When erbium aluminate in R$\bar{3}$c, no. 167 is calculated with TASK, the highest spin magnetic moment among all atomic sites is 2.863 μB.